Computed values

HSE06-D3(BJ)//r2SCAN+rVV10 run on amorphous HfO2 with 6.7 OH per nm², reaction O-H* + Hf(NMe2)4 → O-Hf(NMe2)3* + HNMe2 (Hf(NMe2)4 = tetrakis(dimethylamido)hafnium) at a full inhibitor layer of 1,2-ethanedithiol (bound by ethanedithiol + OH* → C2H5S2* + H2O; 3.3 per nm²), 1.19 nm² cell (remark: not checked against measurements; from a constrained structure, not a true saddle; one patch of a glass that a learned potential made) finished: transition-state energy referenced to the reactants at infinite separation = 0.73 eV, activation barrier from the adsorbed state = 1.64 eV, change in transition-state energy due to the inhibitor (inhibited − uninhibited, most favorable site on each) = 2.78 eV